{"formula": "am-HfO₂ with a surface F concentration of 6.7 at./nm²", "case": "C atom (bonded to 3 H and C; 0.6 Å above the adsorbate-free surface's top heavy atom; one of 2 alike) of intact adsorbed AlEt3, adsorbed at a surface density of 0.84 × 10¹⁴ per cm²", "xc": "PBEsol ΔSCF on r2SCAN+rVV10 geometries", "remark": "its lab check passed, but had no case like this; one small patch, and a learned potential made the glass; the surface is metastable, as it has a lower form", "C 1s BE (vs. E_vac of the adsorbate-free surface, one-point calibration to experiment) [eV]": 289.87}